At the r²SCAN level, pyrochlore Pb2Sb2O7 shows a mean Bader charge (Pb) of 1.44 e, a mean Bader charge (Sb) of 3.03 e and a mean Bader charge (O) of -1.28 e.